DFT results

Ca₂RhIn₃ [R-3m], point defect Ti_Ca, 1 out of 8
functional: DFT-r2SCAN
remark: doubtful
DOS within ~0.4 eV of E_F: 0.548 states/eV per atom
total magnetic moment per cell: 1.669 Bohr magnetons
largest atomic spin magnetic moment: 1.754 Bohr magnetons

CsH₂I [Pmmn]
functional: DFT-PBEsol
remark: without LO-TO splitting
highest-frequency Γ mode without LO–TO splitting: 4045 1/cm